First-principles data

| Crystal | Symmetry | System | Functional | Remark | Result |
|---|---|---|---|---|---|
| (010)-oriented FeB-type YPt surface | Pnma | 4.5 Å film | PBEsol | - | density of states within about 0.2 eV of the Fermi level 0.604 states/eV per atom |
| orthorhombic ordered Pt3Li3ZnSn0.5Ge0.5 | Fmm2 | - | PBEsol | - | density of states within about 0.4 eV of the Fermi level 0.393 states/eV per atom |
| monoclinic ordered Al0.5In0.5N | Cm | - | PET-OMAD-S (machine-learned potential) | - | energy of mixing from InN and AlN in the P63mc structure 18.20 meV/atom |
| cubic LiGa3 | Pm-3m | Zr_Li, 1 in 8 | PBEsol | - | density of states within about 0.4 eV of the Fermi level 0.354 states/eV per atom |
| (001)-oriented CrB-type calcium monosilicide surface | Cmcm | 5.8 Å film | PBE | - | density of states within about 0.2 eV of the Fermi level 1.089 states/eV per atom |
| tetragonal ordered PbHf0.5Ti0.5O3 | I4/m | - | PBE | doubtful | hole mass (harmonic mean over directions) 0.719 m_e |
| orthorhombic TiTaNbAl9 | Fmm2 | - | SCAN | - | density of states within about 0.4 eV of the Fermi level 0.258 states/eV per atom |
| InAl2Sb3 | P3m1 | (11-20) surface, 6.6 Å film | PBE | - | ionization energy 4.78 eV |